DFT results

HSE06+D3(BJ) gives monoclinic HfTiSe2Te2 (P2/m) (-1% uniaxial strain along [010]) (remark: without LO-TO splitting) an ω_max(Γ) of 278 1/cm. PBEsol predicts that rhombohedral BaPdSn2 (R-3m) (remark: without LO-TO splitting) has an ω_max(Γ) of 162 1/cm. HSE06 predicts that orthorhombic CoAl (Pmmn) (remark: doubtful: it relaxed to a cell whose proportions differ from the given one's by over 8%; without LO-TO splitting) has an ω_max(Γ) of 345 1/cm. HSE06 gives CaGaH5 (P21) (+3% biaxial strain in the (001) plane, other dimensions held) (remark: without LO-TO splitting) an ω_max(Γ) of 1921 1/cm. PBEsol gives CdZn2Ga (P4/mmm) (remark: without LO-TO splitting) an ω_max(Γ) of 219 1/cm. PET-OMat-S (machine-learned potential) predicts that orthorhombic MgSc2Co2 (Immm) (at 1.5 GPa) (remark: without LO-TO splitting) has an ω_max(Γ) of 333 1/cm. SOGGA predicts that tetragonal LiSrBi (P4/nmm) (remark: without LO-TO splitting) has an ω_max(Γ) of 348 1/cm. r2SCAN gives orthorhombic TiCrMo (Imma) (remark: without LO-TO splitting) an ω_max(Γ) of 386 1/cm. r2SCAN predicts that monoclinic Na2MgZrSe4 (P2/m) (remark: without LO-TO splitting) has an ω_max(Γ) of 274 1/cm. r2SCAN gives orthorhombic Ba2CaS3 (Immm) (on the lattice of Ba2SrS3) (remark: without LO-TO splitting) an ω_max(Γ) of 215 1/cm. r2SCAN gives Li2Ag2TiSe4 (C222) (remark: without LO-TO splitting) an ω_max(Γ) of 335 1/cm. optB88-vdW gives monoclinic Rb2SeBr4I2 (C2/m) (remark: without LO-TO splitting) an ω_max(Γ) of 204 1/cm.